| Compound | System | Functional | net atomic charge of copper from intrinsic atomic orbitals [e] | Intrinsic atomic orbital charge on the glycinate ligand [e] | Aqua ligand charge (IAO) [e] | IAO charge on the most positive H [e] |
|---|---|---|---|---|---|---|
| [Cu(C$_2$H$_4$NO$_2$)(H$_2$O)](aq) | distorted T-shaped, singlet, ligand bound by 1 amine N and 1 carboxyl O; ligand, in any protonation state: glycinate | ωB97M-V/SMD//B3LYP-D4 with no outer waters | 0.72 | -0.82 | 0.10 | 0.442 |